DFT results

Na2BaIrO4 (I-4m2)
functional: r2SCAN meta-GGA
volume per atom: 15 A^3/atom

GaIrTiCa (#216)
functional: SCAN
volume per atom: 16 A^3/atom

Pt2LaSrP2 (#164), +2% biaxial strain in the (0001) plane
functional: r2SCAN meta-GGA
volume per atom: 22 A^3/atom

Au2Rh6Zr (#71)
functional: SOGGA
volume per atom: 15 A^3/atom